## IrLaSi3 (I4mm, no. 107), (1 0 0) face, 4.3 Å film
PET-MAD-S 1.6 (machine-learned potential) results
surface energy γ: 1.31 J m⁻²

## hexagonal close-packed elemental ruthenium, (0001) face, 17.0 Å film
WC results
remark: doubtful: it includes the strain energy of another functional's geometry
surface energy γ: 3.01 J m⁻²